B substituting for Si at the Σ3 (111)[1-10] symmetric tilt grain boundary in diamond-cubic Si, in charge state 0, with 1.16 nm² of boundary area per solute atom / DD-PBE0 (remark: not checked against measurements; a carrier is delocalized, so it depends on the cell's size; its electronic state is unsure) / energy change on moving the solute from a substitutional site in bulk Si to the most stable segregation site 0.00 eV